{"formula": "AlMnCa₂O₅", "sg": "Ima2", "xc": "r²SCAN", "crystal density [g/cm^3]": 3.75, "E_hull (compound itself excluded from the hull) [meV per atom]": 0, "cohesive energy [eV per atom]": 5.78, "D(E_F) [per eV per atom]": 0.07}
{"formula": "AlCuZr₄", "sg": "I422", "case": "(111)-oriented surface", "xc": "r²SCAN", "surface energy per unit area [J m-2]": 1.90}
{"formula": "AlGeSe3", "sg": "P-31m", "xc": "r2SCAN+D4", "crystal density [g/cm^3]": 4.73, "E_hull (compound itself excluded from the hull) [meV per atom]": 12}
{"formula": "In₄RhMg", "sg": "I4/mcm", "xc": "r²SCAN", "net magnetization [μB/atom]": 0.00}
{"formula": "CaAs₂P", "sg": "P1̄", "xc": "r2SCAN+rVV10", "theoretical energy gap [eV]": 0.00}
{"formula": "In₂RuLi", "sg": "Fm3̄m", "case": "(331)-oriented surface", "xc": "r²SCAN", "work function φ [eV]": 4.01}
{"formula": "beta-ZnCePO", "case": "(0001)-oriented surface", "xc": "RPBE", "RPBE-calculated nitrogen adsorption energy ΔE_N* [eV]": 1.90}
{"formula": "alpha-WB", "case": "(112)-oriented surface", "xc": "RPBE", "RPBE-calculated hydrogen adsorption energy ΔE_H* [eV]": -0.08}
{"formula": "CaGeN", "sg": "R3̄m", "xc": "r²SCAN", "ΔH_f [eV per atom]": -0.73}
{"formula": "Pd₅Ca₆", "sg": "Immm", "case": "(100)-oriented surface", "xc": "r²SCAN", "work function φ [eV]": 2.91}
{"formula": "InGa2Te3", "sg": "C2/m", "xc": "vdW-DF3-opt2", "average volume per atom [Å^3/atom]": 32.0}
{"formula": "Ni₆NbHf", "sg": "P6̄m2", "xc": "r²SCAN", "elastic shear modulus [GPa]": 89, "Young's modulus E [GPa]": 234}